Simulation summary

CaSb4Te7 in P-3m1 | r²SCAN+rVV10 | ΔHf -0.41 eV atom⁻¹
HfTiSn in P-62m | r2SCAN | ΔHf -0.39 eV atom⁻¹
tetragonal La2Pd4Ge3Bi in P-4m2, no. 115 | r2SCAN | ΔHf -0.80 eV atom⁻¹
Sr3Ir4Si4 in I-43m | r2SCAN | ΔHf -0.87 eV atom⁻¹
tetragonal Sc7Mg in I4mm, no. 107 | r2SCAN | ΔHf 0.07 eV atom⁻¹
triclinic C11H9Br3Cu2N2O2 in P-1, no. 2 | r²SCAN+rVV10 | ΔHf -0.20 eV atom⁻¹
rhombohedral Ti3Mo2 in R-3m, no. 166 | r2SCAN | ΔHf -0.10 eV atom⁻¹
orthorhombic PdPtCu14 in Amm2, no. 38 | r2SCAN | ΔHf -0.04 eV atom⁻¹